DFT results

Compound, Space group, Functional, Remark, Mean electron mass [electron masses]
ordered CsHgBrI1.5Cl0.5, Pm, r2SCAN, -, 0.64
CaAl2S4, R-3m, LDA, -, 0.27
CaLaZnSbO6, Cm, HSE06, -, 0.42
K3Ag3Bi2, R-3m, r2SCAN+D3(BJ), -, 0.23
La5YSc2O12, P1, PBEsol, -, 0.67
NaNiCl3, R-3, PBEsol+U+SOC, doubtful, 5.25
KLiMgTe2, I-4m2, LDA, -, 0.19
ScAgS2, P3m1, LDA, -, 0.76
ordered GaAlTe1.5S0.5Se, P1, HSE06, -, 0.31
Ag2ZnSiS4, I-42m, PBEsol, -, 0.19
YScGe2O7, C2, optB88-vdW, -, 0.48
ordered SrBr1.75Cl0.25, Pm, LDA, -, 0.31
MgZnSi2As4, Pc, PBEsol, doubtful, 0.13
Be4SO7, F-43m, r2SCAN, -, 0.36
RbBa2TaO5, Immm, mBEEF, doubtful, 1.02
BaCdSe2, P63/mmc, SCAN, -, 0.18
LiScC, F-43m, LDA, -, 0.79
SrLa2Te2F4, I4/mmm, HISS, -, 0.37
Si3CO8, C2, LDA, -, 0.53
CuCd2AlS4, I-4, r2SCAN+D4, -, 0.19
ordered Mg0.75Hg0.25S0.25Se0.75, Amm2, PBEsol, -, 0.14
Mg2ZrO4, Imma, AM05, -, 1.15
In2GeS, I-42d, r2SCAN+SOC, -, 0.03
ordered WSe1.25S0.25Te0.5, P1, LDA, -, 0.53